DFT results

Q: What does r²SCAN give for B2 AgGd?
A: The magnetic moment per atom is 3.79 μ_B/atom.

Q: What does PBEsol give for a 2D form of Hf2ZrSnSe8 (biaxial in-plane strain ε = +1%)?
A: The average distance from each atom to its closest neighbor is 2.674 Å, the vertical distance between the top and bottom atoms is 3.142 Å, the shortest center-to-vertex distance in the Zr coordination polyhedron is 2.689 Å and the longest Zr–X distance (X = first-shell neighbor) is 2.694 Å.

Q: What does PBE give for MgCd2Zn5S8 [P3m1]?
A: The hole effective mass (harmonic mean over directions) is 0.574 mₑ.

Task: estimate the PBEsol result for In4As3Sb [Cm] (+1.6% uniaxial strain along [100]).
Answer: strain energy E_s 1.841 meV per atom and uniaxial stress σ (positive in tension) 1.248 GPa

Q: What does PBEsol give for MnP-type nickel monosilicide [Pnma] (biaxially strained by +2% in the (001) plane)?
A: The D(E) averaged from about 0.2 eV below to about 0.2 eV above E_F is 0.262 states/eV per atom, the strain energy E_s is 9.422 meV per atom and the direction-averaged in-plane stress σ_ip (positive for tension) is 5.659 GPa.

Q: What does PBE give for Ru2Co4NiPt [P2/m]?
A: The D(E) averaged from about 0.2 eV below to about 0.2 eV above E_F is 1.478 states/eV per atom, the near-E_F spin polarization is -21.27 % and the maximum spin magnetic moment on a single atom is 1.789 μB.

Q: What does PBE give for NiCu [I41/amd] (biaxially strained by +0.75% in the (001) plane)?
A: The Fermi-level density of states is 1.054 states/eV per atom, the Fermi velocity averaged over the Fermi surface is 1.934 10⁵ m/s and the strain energy E_s is 0.351 meV per atom.

Q: What does PBEsol give for Co5Pd3 [Pm] (biaxially strained by -0.5% in the (100) plane)?
A: The D(E) averaged from about 0.2 eV below to about 0.2 eV above E_F is 0.862 states/eV per atom, the near-E_F spin polarization is -62.69 %, the maximum spin magnetic moment on a single atom is 1.815 μB, the strain energy E_s is 0.718 meV per atom and the direction-averaged in-plane stress σ_ip (positive for tension) is -1.944 GPa.

Task: estimate the revPBE result for Hg2AsBr [R3m].
Answer: D(E) averaged from about 0.2 eV below to about 0.2 eV above E_F 0.139 states/eV per atom

Q: What does PBEsol give for BiAs [R3m]?
A: The ρ is 8.696 g/cm³, the average distance from each atom to its closest neighbor is 2.828 Å, the cell length a is 4.180 Å, the c-axis length is 10.75 Å and the average distance from the As site to its 6 nearest neighbors is 3.016 Å.

Q: What does PBE give for TiSiC2 [P63mc] (at 8 GPa)?
A: The relative volume variation is -4.116 %.

Task: estimate the PBEsol+SOC result for a 2D form of hafnia (HfO2).
Answer: hole effective mass (harmonic mean over directions) 2.309 mₑ